At the r2SCAN0 level, InGa3SeS3 (P3m1) shows a calculated smallest valence-to-conduction band gap at the same k-point of 3.015 eV.